Task: estimate the OFR2 result for ZrNbMo [Imma] (remark: doubtful: it includes the strain energy of another functional's geometry).
Answer: formation energy -0.1 eV per atom

Q: What does vdW-DF-cx give for hexagonal Ta₄WN₅ [P6̄m2] (remark: doubtful: it includes the strain energy of another functional's geometry)?
A: The formation energy is -1.4 eV per atom.

Q: What does mBEEF give for tetragonal NiCu₄ [I4/m]?
A: The formation energy is 0.0 eV per atom.

Q: What does r²SCAN give for LaCuC2 [Amm2]?
A: The formation energy is -0.1 eV per atom.

Task: estimate the PBEsol result for tetragonal ordered Sc₀.₈Al₀.₂N [I4/m].
Answer: formation energy -1.9 eV per atom

Q: What does MACE-MPA-0 (machine-learned potential) give for cubic ZrCu₃S₄ [P4̄3m]?
A: The formation energy is -0.6 eV per atom.

Task: estimate the PBEsol result for tetragonal Ag₄O₃ [I4₁/amd].
Answer: formation energy -0.1 eV per atom

Task: estimate the PBEsol result for Ni2ScGe2 [I4/mmm].
Answer: formation energy -0.6 eV per atom

Q: What does r2SCAN-L give for tetragonal TiCuGa₂ [P4/mmm]?
A: The formation energy is -0.4 eV per atom.

Task: estimate the MACE-MPA-0 (machine-learned potential) result for orthorhombic AuBiOS [Cmme].
Answer: formation energy -0.7 eV per atom

Task: estimate the PBEsol result for Sr3AlO [Pm-3m].
Answer: formation energy -1.2 eV per atom

Q: What does PBEsol give for In3P2As [P-4m2]?
A: The formation energy is -0.2 eV per atom.